trigonal Mg2SI2 [P-3m1]; r²SCAN+rVV10; shear modulus μ 16 GPa; Young's modulus 41 GPa
tetragonal ordered Hf0.25Ti0.75N [I4/mmm]; DFT-r2SCAN; shear modulus μ 187 GPa; Young's modulus 461 GPa
hexagonal Rh6SrAs4 [P-6m2]; DFT-r2SCAN; shear modulus μ 66 GPa; Young's modulus 175 GPa
cubic Sn4In3Pt3 [Im-3m]; DFT-r2SCAN; shear modulus μ 33 GPa; Young's modulus 90 GPa